Calculated properties

- CoAgCu4 in Cm: PBE spin polarisation near the Fermi level -61.74 %, largest spin moment on one atom 1.528 μB
- VSnSe4 in P-3m1, -1.2% biaxial strain in the (0001) plane: PBE+D3(BJ) spin polarisation near the Fermi level 66.44 %, largest spin moment on one atom 1.236 μB, energy relative to the unstrained cell 2.274 meV/atom, mean in-plane stress, positive in tension -1.429 GPa